Calculated properties

## AuNb$_2$Ta$_3$ (No. 123), (101)-oriented surface, t$_{film}$ = 12.6 Å
r2SCAN-L results
electron work function: 3.58 eV

## AlGa$_2$InAs$_4$ (No. 121), neutral missing As atom (v$_{As}$), supercell size: 32 atoms
r²SCAN results
mean outward displacement of first-shell atoms from the defect site: -0.169 Å
largest displacement of a host atom: 0.890 Å

## CeS$_2$ (No. 129)
HSE06 results
calculated electronic band gap: 0.31 eV

## Ca$_3$N$_2$ (No. 12), (100)-oriented surface, t$_{film}$ = 19.4 Å
HSE06 results
ionization potential (IP): 2.90 eV